Task: estimate the PBEsol against the same mixture result for intermetallic LiIn3Bi in #99 (compare: mixture).
Answer: energy above the competing phase assemblage at the GGA-PBEsol level -26 meV atom⁻¹